{"formula": "La₄CoBiSb", "sg": "#38", "xc": "DFT (PBEsol)", "average distance between Sb and its 16 nearest neighbours [Å]": 3.808}